the study of adsorption in HSE06+D4 (starting from r2SCAN's structures) gives the (110) surface of HfTi2Ge in P42/n an adsorption energy of H by HSE06+D4 of -1.306 eV.

the study of adsorption in HSE06+D4 (starting from r2SCAN's structures) gives hexagonal LaPt2Al3(10-10) in P6/mmm an adsorption energy of H by HSE06+D4 of -0.87 eV, an adsorption energy of CO by HSE06+D4 of -1.19 eV and an adsorption energy of H less that of CO by HSE06+D4 of 0.32 eV.

the study of adsorption in HSE06+D4 (starting from r2SCAN's structures) gives tetragonal YCu2Ge2(103) in I4/mmm an adsorption energy of H by HSE06+D4 of -0.34 eV.

the study of adsorption in HSE06+D4 (starting from r2SCAN's structures) gives wurtz-stannite Cu2CdSiSe4(010) an adsorption energy of H by HSE06+D4 of 1.49 eV.

the study of adsorption in HSE06+D4 (starting from r2SCAN's structures) predicts that rhombohedral RbCd4As3(10-14) in R-3m (remark: at this coverage) has an adsorption energy of H by HSE06+D4 of 0.43 eV and an adsorption energy of H less that of CO by HSE06+D4 of 0.62 eV.

the study of adsorption in HSE06+D4 (starting from r2SCAN's structures) gives the (0001) surface of 1T-NbS2 in P-3m1 an adsorption energy of H by HSE06+D4 of -0.04 eV.

the study of adsorption in HSE06+D4 (starting from r2SCAN's structures) gives the (001) surface of HfTi4N4 in I4/m an adsorption energy of H by HSE06+D4 of -0.64 eV.

the study of adsorption in HSE06+D4 (starting from r2SCAN's structures) predicts that the (210) surface of TaIrSi in Pnma has an adsorption energy of H by HSE06+D4 of -0.87 eV.

the study of adsorption in HSE06+D4 (starting from r2SCAN's structures) predicts that the (120) surface of Pd13Sn2 in P-1 has an adsorption energy of H by HSE06+D4 of -0.94 eV, an adsorption energy of CO by HSE06+D4 of -2.36 eV and an adsorption energy of H less that of CO by HSE06+D4 of 1.42 eV.

the study of adsorption in HSE06+D4 (starting from r2SCAN's structures) predicts that the (001) surface of Ba3Sn2O7 in I4/mmm (remark: at this coverage) has an adsorption energy of H by HSE06+D4 of 0.815 eV.

the study of adsorption in HSE06+D4 (starting from r2SCAN's structures) gives tetragonal CdBeTe2(102) in I-42d an adsorption energy of H by HSE06+D4 of 1.39 eV.

the study of adsorption in HSE06+D4 (starting from r2SCAN's structures) predicts that rhombohedral YHfN2(10-14) in R-3m has an adsorption energy of H by HSE06+D4 of -0.32 eV.

the study of adsorption in HSE06+D4 (starting from r2SCAN's structures) gives rhombohedral KCd4As3(10-14) in R-3m (remark: at this coverage) an adsorption energy of H by HSE06+D4 of 0.51 eV and an adsorption energy of H less that of CO by HSE06+D4 of 0.71 eV.

the study of adsorption in HSE06+D4 (starting from r2SCAN's structures) gives cubic ScNi4In(100) in F-43m an adsorption energy of H by HSE06+D4 of -0.80 eV, an adsorption energy of CO by HSE06+D4 of -2.15 eV and an adsorption energy of H less that of CO by HSE06+D4 of 1.35 eV.

the study of adsorption in HSE06+D4 (starting from r2SCAN's structures) gives thortveitite-type Cd2V2O7(110) an adsorption energy of H by HSE06+D4 of -0.35 eV.

the study of adsorption in HSE06+D4 (starting from r2SCAN's structures) gives the (31-2) surface of TiNb4C4 in C2/m an adsorption energy of H by HSE06+D4 of -1.047 eV.

the study of adsorption in HSE06+D4 (starting from r2SCAN+rVV10's structures) predicts that rhombohedral ZnInAsSe(11-20) in R3m has an adsorption energy of H by HSE06+D4 of 0.48 eV.

the study of adsorption in HSE06+D4 (starting from r2SCAN's structures) gives the (111) surface of W2B in Cmcm an adsorption energy of H by HSE06+D4 of -1.083 eV.

the study of adsorption in HSE06+D4 (starting from r2SCAN+rVV10's structures) predicts that tetragonal MgBeTe2(102) in I-42d has an adsorption energy of H by HSE06+D4 of 1.13 eV.

the study of adsorption in HSE06+D4 (starting from r2SCAN's structures) predicts that the (311) surface of C15 ZrMo2 in Fd-3m has an adsorption energy of H by HSE06+D4 of -1.17 eV, an adsorption energy of Cl by HSE06+D4 of -2.99 eV and an adsorption energy of H less that of Cl by HSE06+D4 of 1.82 eV.

the study of adsorption in HSE06+D4 (starting from r2SCAN's structures) predicts that orthorhombic TiMo3(112) in Immm has an adsorption energy of H by HSE06+D4 of -1.14 eV.

the study of adsorption in HSE06+D4 (starting from r2SCAN's structures) predicts that the (0001) surface of Zr4InC3 in P63/mmc has an adsorption energy of H by HSE06+D4 of -1.61 eV, an adsorption energy of N by HSE06+D4 of -3.23 eV and an adsorption energy of H less that of N by HSE06+D4 of 1.61 eV.

the study of adsorption in HSE06+D4 (starting from r2SCAN's structures) predicts that monoclinic Hf2TiN2(010) in C2/m has an adsorption energy of H by HSE06+D4 of -1.08 eV.

the study of adsorption in HSE06+D4 (starting from r2SCAN's structures) predicts that hexagonal NbCrSi(11-21) in P-62m has an adsorption energy of H by HSE06+D4 of -0.91 eV, an adsorption energy of S by HSE06+D4 of -2.63 eV and an adsorption energy of H less that of S by HSE06+D4 of 1.73 eV.